DFT results

| crystal | symmetry | case | method | remark | result |
|---|---|---|---|---|---|
| monoclinic calcium orthovanadate | C2/m, No. 12 | K at the Ca position (site 1 of 2), K doping level: 8.33% | LDA | doubtful | M_tot per cell 0.210 μB; maximum local spin moment 0.028 μB |
| orthorhombic Ti2VSi3 | Amm2, No. 38 | (010) slab, 5.6 Å thin film | GGA-PBEsol | - | near-Fermi-level density of states (DOS, window half-width ≈ 0.2 eV) 0.771 states/eV per atom |
| tetragonal ordered BeSn0.5Si0.5P2 | I-4, No. 82 | - | GGA-PBEsol | - | lowest zone-center optical phonon frequency (negative if imaginary) 127.5 cm^-1 |
| cubic MnRhCoGa | F-43m, No. 216 | - | MACE-MPA-0 (machine-learned potential) | - | polycrystalline longitudinal sound velocity 5.640 km s⁻¹; speed of sound (shear waves, polycrystal) 2.956 km s⁻¹; Debye temperature from elastic constants 417.9 K |
| ScNbSi | P4/nmm | neutral Sc vacancy, 24-atom cell | r²SCAN | - | near-Fermi-level density of states (DOS, window half-width ≈ 0.4 eV) 0.646 states/eV per atom |
| trigonal Cs2LiMnH6 | P-3m1, No. 164 | O at the H position, O doping level: 16.7% | PBEsol+U | - | M_tot per cell 3 μB; maximum local spin moment 2.287 μB |
| Ag2CuTiS4 | I-42m | Cr substituting for Ti, 1 in 4 | SevenNet-l3i5 (machine-learned potential) | - | substitution energy E_sub 2.05 eV |
| monoclinic TaNb5P6 | C2, No. 5 | neutral vacancy on the P sublattice (site 2 of 4), 36-atom supercell, referenced to the pure elements | SOGGA | doubtful: it includes the strain energy of another functional's geometry | formation energy 4.63 eV |